Computed values

[r2SCAN] amorphous InGaZnO4 (cooled at 270 K/ps), Ga atom (bonded to 4 O; 2.48 Å from the defect) at an O vacancy (charge +2; the missing O was bonded to 1 In, 1 Ga and 1 Zn; nearest metals Zn at 2.0 Å, In at 2.3 Å, Ga at 2.5 Å, Zn at 3.1 Å and In at 3.3 Å) (remark: not checked against measurements; a learned potential made the glass; without the cell's charged background, about 0.2 eV higher per unit of positive charge; with the core hole its sign may differ): initial-state gallium 1s core-electron binding energy minus its mean value in the film without defects = 0.55 eV, ΔE_B(Ga 1s, initial state) with respect to the same site in the defect-free cell = 0.69 eV